According to HSE06, MgAl2GeO6 [Imma] has a volume of 9.6 Å³ per atom. At the r2SCAN level, Hf5O9S [P21/c] shows a calculated band gap of 2.77 eV. According to r2SCAN, Be3Zr2O7 [P-421m] has a density of 4.84 g/cm³, an energy above competing phases of 111 meV/atom and a cohesive energy of 6.80 eV/atom. At the r2SCAN level, LiCoP [Pnma] shows a calculated band gap of 0.00 eV.